DFT results

r²SCAN+U gives K4Ni3Mn5O18 in P1 a formation energy of -1.58 eV/atom.
r2SCAN predicts that Ca$_{2}$Co$_{11}$Ni$_{6}$ in R$\bar{3}$m has a formation energy of 0.03 eV/atom.
HSEsol predicts that ordered Ba$_{0.5}$Sr$_{0.5}$PSe$_{3}$ in P2$_{1}$ has a formation energy of -1.15 eV/atom.
r2SCAN predicts that Ca3Ti2O7 in I4/mmm has a formation energy of -3.37 eV/atom. Experiment gives Ca3Ti2O7 (Cmc21) a formation enthalpy of -4004 kJ/mol (298 K).